Calculated properties

WC-type VN [P-6m2], (11-20) surface, 5.5 Å film
functional: PET-OMat-S (machine-learned potential)
specific surface energy: 3.02 J/m2

Li$_2$HfF$_6$(10$\bar{1}$0) surface [P$\bar{3}$1m], 8.6 Å slab
functional: PBE
conduction band minimum below the vacuum level: 0.95 eV

ScB$_2$N$_3$(100) surface [C2/m], 5.3 Å slab
functional: SevenNet-0 (machine-learned potential)
specific surface energy: 0.30 J/m2

ordered GaSe$_{0.5}$S$_{0.5}$ [P$\bar{6}$m2]
functional: PBEsol+D3(BJ)
enthalpy of formation: -0.65 eV per atom

Sc$_3$S$_2$N [Immm]
functional: MACE-MPA-0 (machine-learned potential)
bulk modulus: 99 GPa

Zr$_2$GeSiO$_8$ [Imm2]
functional: PBEsol
atomic volume: 10.7 Å³/atom

AgGaSeTe(010) surface [Cc], 8.6 Å slab
functional: HSE06@PBE
calculated E$_g$^dir: 2.084 eV

C54-TiSi$_2$, neutral v$_{\mathrm{Si}}$ defect, Si-rich environment, 36 atoms per supercell
functional: PET-MAD-S 1.6 (machine-learned potential)
formation energy E$_f$: 1.94 eV

K3RbCd4Cl12 [Im-3m]
functional: PBE+D3
calculated E$_{gap}$: 1.77 eV

AlBAsSb [R3m], neutral v$_{\mathrm{As}}$ defect, 28-atom cell, μ$_i$ = μ$_i$(pure element)
functional: PBE
formation energy E$_f$: 2.86 eV

TaNb2C3 [I4/mmm], (001) surface, 20.0 Å film
functional: r2SCAN
remark: doubtful: it includes the strain energy of another functional's geometry
specific surface energy: 1.53 J/m2

PdZn$_3$ [P$\bar{6}$m2], neutral v$_{\mathrm{Zn}}$ defect (next to 3 Pd and 9 Zn), 36-atom simulation cell
functional: r2SCAN
average DOS within approximately ±0.4 eV of the Fermi level: 0.349 states/eV per atom

Ge2SiH, sheet, with Cl for the outermost H
functional: HSE06
calculated E$_{gap}$: 1.47 eV

TiCoSi(10$\bar{1}$0) surface [P$\bar{6}$2m], 10.3 Å slab
functional: PBEsol
⟨d$_{NN}$⟩: 2.391 Å
z$_{max}$ − z$_{min}$ of the slab's atomic positions: 9.248 Å
shortest interatomic distance: 2.272 Å

Sb4Se3Te3 [P-1], I substituting for Te (3-fold site), 1 in 9
functional: r2SCAN
remark: doubtful: it includes the strain energy of another functional's geometry
energy of substitution: 0.07 eV

TiZrSnSiO8 [P-1]
functional: PBE
directionally averaged hole effective mass (harmonic mean): 1.861 mₑ
max. Γ phonon freq. (computed cell): 776.3 cm⁻¹